Ta2PtAl3 (P63/mmc, hexagonal)
functional: r2SCAN+rVV10
near-Fermi-level density of states (DOS, window half-width ≈ 0.4 eV): 0.354 states/eV per atom

Mg2Cd4Te2SSe3 (Cm, monoclinic), in the Mg2Ge4Te2SSe3 lattice
functional: GGA-PBEsol
near-Fermi-level density of states (DOS, window half-width ≈ 0.4 eV): 0.160 states/eV per atom

PtB (C2/m, monoclinic)
functional: WC
near-Fermi-level density of states (DOS, window half-width ≈ 0.4 eV): 0.279 states/eV per atom

ZrAl2 (P6/mmm, hexagonal)
functional: DFT-LDA
near-Fermi-level density of states (DOS, window half-width ≈ 0.4 eV): 0.452 states/eV per atom
highest zone-center phonon frequency of the computed cell: 419.2 1/cm

Zr4TeSe3 (I4mm, tetragonal)
functional: r2SCAN+D3(BJ)-ATM
near-Fermi-level density of states (DOS, window half-width ≈ 0.4 eV): 0.541 states/eV per atom
energy relative to the composition-weighted average of ZrTe and ZrSe in their P4/nmm forms: 16.87 meV per atom

V2MoCo9 (P-3m1, trigonal)
functional: r2SCAN+rVV10
near-Fermi-level density of states (DOS, window half-width ≈ 0.4 eV): 0.799 states/eV per atom
energy relative to the composition-weighted average of VCo3 and MoCo3 in their Pm-3m forms: 7.464 meV per atom

Ta2NbIrNi2 (I4mm, tetragonal)
functional: WC
near-Fermi-level density of states (DOS, window half-width ≈ 0.4 eV): 0.924 states/eV per atom

TiAl5Mo3Ni3 (Cmm2, orthorhombic)
functional: r²SCAN
near-Fermi-level density of states (DOS, window half-width ≈ 0.4 eV): 0.598 states/eV per atom
highest zone-center phonon frequency of the computed cell: 352.7 1/cm

LuScHfC2 (Imm2, orthorhombic)
functional: rev-vdW-DF2
near-Fermi-level density of states (DOS, window half-width ≈ 0.4 eV): 0.432 states/eV per atom
energy relative to the composition-weighted average of Sc2HfC2 and Lu2HfC2 in their Immm forms: 7.527 meV per atom

Sc2Ni5RhB4 (Cmmm, orthorhombic)
functional: optB88-vdW
near-Fermi-level density of states (DOS, window half-width ≈ 0.4 eV): 0.555 states/eV per atom

Ag2FeBr4 (Cmmm)
functional: PBEsol+SOC
near-Fermi-level density of states (DOS, window half-width ≈ 0.4 eV): 0.463 states/eV per atom
highest spin magnetic moment among all atomic sites: 3.477 μ_B
maximum magnitude of the site-projected orbital moment: 0.133 μ_B

β-MoNi4
functional: LAK
near-Fermi-level density of states (DOS, window half-width ≈ 0.4 eV): 1.024 states/eV per atom

MgMo2Se4 (Fd-3m, cubic)
functional: PBEsol+SOC
remark: not the ground state
near-Fermi-level density of states (DOS, window half-width ≈ 0.4 eV): 0.416 states/eV per atom
highest spin magnetic moment among all atomic sites: 2.354 μ_B
maximum magnitude of the site-projected orbital moment: 0.035 μ_B

Ti2NbPd (Cmmm, orthorhombic)
functional: HSE
near-Fermi-level density of states (DOS, window half-width ≈ 0.4 eV): 0.708 states/eV per atom

LaCo4Al (Cmmm, orthorhombic)
functional: HSE
near-Fermi-level density of states (DOS, window half-width ≈ 0.4 eV): 0.350 states/eV per atom
electron spin polarization in an energy window around EF: 10.26 %
highest spin magnetic moment among all atomic sites: 2.157 μ_B

In (Cmcm, orthorhombic)
functional: HSE
near-Fermi-level density of states (DOS, window half-width ≈ 0.4 eV): 0.415 states/eV per atom